When rhombohedral Zn$_4$Hg$_3$Te$_7$ (space group R3m) (-4.5% biaxial strain in the (0001) plane, other dimensions held) is calculated with MACE-MPA-0 (machine-learned potential), the energy difference ΔE with respect to the unstrained lattice is 44.13 meV/atom and the ⟨σ$_∥$⟩ (tension positive) is -5.322 GPa.

When In5Ga3P4As4 (space group Cm) (+1.5% biaxial strain in the (010) plane) is calculated with SevenNet-0 (machine-learned potential), the energy difference ΔE with respect to the unstrained lattice is 3.440 meV/atom and the ⟨σ$_∥$⟩ (tension positive) is 1.437 GPa.

We ran r²SCAN+D3(BJ) on α-As$_2$Te$_3$ (+1.5% shear strain between [001] and [010]) and found that its energy difference ΔE with respect to the unstrained lattice is 0.729 meV/atom and its shear stress τ is 0.537 GPa.

We ran PET-OMat-S (machine-learned potential) on tetragonal Ni$_3$CoRu$_6$ (space group P4mm) (-3.6% biaxial strain in the (001) plane, other dimensions held) and found that its energy difference ΔE with respect to the unstrained lattice is 64.93 meV/atom and its ⟨σ$_∥$⟩ (tension positive) is -25.34 GPa.

We ran r2SCAN meta-GGA on rhombohedral Y$_2$LaB$_6$ (space group R$\bar{3}$m) (+2% biaxial strain in the (0001) plane) (remark: doubtful) and found that its energy difference ΔE with respect to the unstrained lattice is 4.031 meV/atom.

When tetragonal NbAs (space group I4$_1$md) (-2.25% uniaxial strain along [110], other dimensions held) is calculated with DFT (PBEsol), the energy difference ΔE with respect to the unstrained lattice is 11.46 meV/atom and the σ (uniaxial, tension positive) is -9.859 GPa.

We ran DFT (PBEsol) on tetragonal Pt$_6$CrV (space group P4/mmm) (+1.5% biaxial strain in the (001) plane) (remark: doubtful) and found that its energy difference ΔE with respect to the unstrained lattice is 7.197 meV/atom.

When beta-PbO (space group Pbcm) (+0.8% uniaxial strain along [001]) is calculated with rev-vdW-DF2, the energy difference ΔE with respect to the unstrained lattice is 0.298 meV/atom and the σ (uniaxial, tension positive) is 0.600 GPa.

When monoclinic ordered Ga$_{0.8}$Al$_{0.2}$Sb (space group Cm) (-0.8% biaxial strain in the (11-20) plane) is calculated with DFT-LDA, the energy difference ΔE with respect to the unstrained lattice is 1.330 meV/atom and the ⟨σ$_∥$⟩ (tension positive) is -0.967 GPa.

We ran PET-OMat-S (machine-learned potential) on orthorhombic NbTi$_3$ (space group Pmmn) (+0.75% shear strain between [100] and [010]) and found that its energy difference ΔE with respect to the unstrained lattice is 0.077 meV/atom and its shear stress τ is 0.173 GPa.

We ran PET-OMAD-S (machine-learned potential) on Rb3KZn2Pb2 (space group Pm) (-1.5% biaxial strain in the (001) plane) and found that its energy difference ΔE with respect to the unstrained lattice is 0.775 meV/atom and its ⟨σ$_∥$⟩ (tension positive) is -0.178 GPa.

When tetragonal MnMgSi (space group P4/nmm) (+1.2% uniaxial strain along [001]) is calculated with rVV10, the energy difference ΔE with respect to the unstrained lattice is 0.951 meV/atom and the σ (uniaxial, tension positive) is 1.641 GPa.